When HfTiSi2 (Pmn21) is calculated with PET-OMat-S (machine-learned potential), the formation energy per atom is -0.8 eV atom⁻¹.
We ran DFT (PBE) on the (100) surface plane of TiSnO<sub>4</sub> (I-4m2, #119) (5.8 Å thick layer) and found that its surface formation energy is 0.6 J/m^2.
When a neutral Te vacancy (site 3 of 4) in Al2Te3 (R3) (30-atom cell, Al-rich) is calculated with SevenNet-0+D3(BJ) (machine-learned potential), the formation energy E<sub>f</sub> is 1.7 eV.
We ran EAM (force field) on the (11-20) surface plane of TaWMo (P3m1, #156) (11.3 Å thick layer) and found that its surface formation energy is 2.3 J/m^2.